lanarkite-type Pb$_2$MoO$_5$ / r²SCAN / calculated density 7.01 g/cc / energy relative to competing phases -4 meV per atom / cohesive energy (E$_{coh}$) 4.98 eV per atom; vs experiment: density = 7.1 g/cm³ (single crystal)